Calculated properties

[r²SCAN-L] Au2CuAl (P4/mmm): E_form = -0.2 eV/atom
[PBEsol] TiNbAu (P-3m1): E_form = -0.3 eV/atom